Computed values

## MnNiIrAl (#216)
r²SCAN results
σ_abs/V for a small spherical nanoparticle in water at λ = 400–700 nm: 18 μm²/μm³
σ_abs/V for a small spherical nanoparticle in water at λ = 700–1350 nm: 6.4 μm²/μm³